the Sc3Ru4Sn(310) surface (space group Im-3m) was studied in DFT-r2SCAN, where its surface energy γ equals 2.18 J m-2. the Pt5Zn4Ga(111) surface (space group Pmmm) was studied in DFT-r2SCAN, where its surface energy γ equals 1.43 J m-2. Within DFT-r2SCAN, the (112) surface of scheelite-type BaMoO4 (space group I41/a) is found to have a surface energy γ of 0.50 J m-2. the titanium dioxide-II(110) surface was studied in DFT-r2SCAN, where its surface energy γ equals 1.12 J m-2. In experiments on TiO2 (rutile, P42/mnm), the mean surface energy is 2.2 J/m² (calorimetry). Within DFT-r2SCAN, the (107) surface of Ta2W3Si10 (space group I4/mmm) is found to have a surface energy γ of 2.31 J m-2. Within DFT-r2SCAN, the A15 Mo3Ge(110) surface is found to have a surface energy γ of 2.48 J m-2. the Ag2HgSnTe4(001) surface (space group I-4) was studied in r²SCAN+rVV10, where its surface energy γ equals 0.35 J m-2. Within DFT-r2SCAN, the Li2PdSi(0001) surface (space group R-3m) is found to have a surface energy γ of 0.54 J m-2. the Pb2GeO6(10-11) surface (space group P321) was studied in DFT-r2SCAN, where its surface energy γ equals 1.04 J m-2. Within DFT-r2SCAN, the Zn3SiAs2Se2(001) surface (space group P-4m2) is found to have a surface energy γ of 0.62 J m-2. The (100) surface of YbMgB24C4 (space group Imm2) was studied in DFT-r2SCAN, where its surface energy γ equals 2.68 J m-2. The (110) surface of NaPtRhO4 (space group Imma) was studied in DFT-r2SCAN, where its surface energy γ equals 1.32 J m-2. Within DFT-r2SCAN, the Sc3HfTc2Al2(110) surface (space group Pn-3m) is found to have a surface energy γ of 1.85 J m-2. the ordered Ge0.125Si0.875C(20-21) surface (space group P63mc) was studied in DFT-r2SCAN (remark: may be polar), where its surface energy γ equals 3.27 J m-2. Within DFT-r2SCAN, the TiTa5Re4(105) surface (space group P4/mmm) is found to have a surface energy γ of 3.18 J m-2. Within DFT-r2SCAN, the LiSb3O8(110) surface (space group P21/c) (remark: may be polar) is found to have a surface energy γ of 1.53 J m-2. A (012)-oriented surface of indium tungstate (In2W3O12) (space group Pm) was studied in DFT-r2SCAN, where its surface energy γ equals 0.42 J m-2. the Mo3S3Br(10-11) surface (space group R-3) was studied in r²SCAN+rVV10, where its surface energy γ equals 0.53 J m-2. Within DFT-r2SCAN, the BaSnGe(010) surface (space group Pnma) is found to have a surface energy γ of 0.44 J m-2. Within r²SCAN+rVV10, the CsTl3Sn4S6(11-20) surface (space group R3) is found to have a surface energy γ of 0.22 J m-2. Within r²SCAN+rVV10, the HfGe4S6(101) surface (space group P-1) is found to have a surface energy γ of 0.28 J m-2. The (101) surface of Cs2Te (space group Pnma) was studied in r²SCAN+rVV10 (remark: perhaps lowered by a distortion), where its surface energy γ equals 0.30 J m-2. Within DFT-r2SCAN, the (10-11) surface of Gd2Fe3Ni7 (space group R3m) is found to have a surface energy γ of 1.80 J m-2. Within r²SCAN+rVV10, the ordered In0.2Al0.8P(211) surface (space group I-4) is found to have a surface energy γ of 1.32 J m-2.